Simulation summary

α-cristobalite SiO2(101) with 4.9 single silanols per nm², reaction O-Sn(NMe2)3* + OH → O-Sn(NMe2)2(OH)* + NMe2 (ligand's substitution by a radical; following O-H* + Sn(NMe2)4 → O-Sn(NMe2)3* + HNMe2; the grafted Sn is bonded to one O of the surface), 1.63 nm² cell by RPBE//r2SCAN+rVV10 (remark: not checked against measurements) → reaction energy from separated reactants to separated products -1.69 eV, reaction energy for the lowest-energy site found, between separated reactants and separated products -1.75 eV, reaction energy ΔE, separated reactants → adsorbed products (before desorption) -1.81 eV, energy needed to release the adsorbed product into the gas phase 0.12 eV
elementary step MoO2I* + * → MoOI* + O* on Mo(321) by RPBE//rev-vdW-DF2 (remark: this method puts whole depositions too far uphill) → ΔEr (each adsorbed species calculated separately) -1.00 eV